When tetragonal Ni<sub>2</sub>B in I4/mcm (-2.4% [001] uniaxial strain) is calculated with GGA-PBEsol, the density of states N(E) averaged over approximately E<sub>F</sub> ± 0.2 eV is 0.637 states/eV per atom, the E<sub>strain</sub> is 4.829 meV/atom and the uniaxial tensile stress (negative in compression) is -7.545 GPa.
We ran r²SCAN on tetragonal Ba<sub>4</sub>GeS<sub>5</sub> in I4 (remark: without LO-TO splitting) and found that its ω<sub>max</sub>(Γ) is 305 cm-1.